First-principles data

| formula | symmetry | case | method | net spin moment [Bohr magnetons per atom] |
|---|---|---|---|---|
| CrOBr | - | two-dimensional (2D) nanosheet, fixed CrOCl cell | DFT (PBEsol) | 1.00 |
| AgCo2 | P-3m1 | fixed RhCo2 cell | DFT (PBEsol) | 1.09 |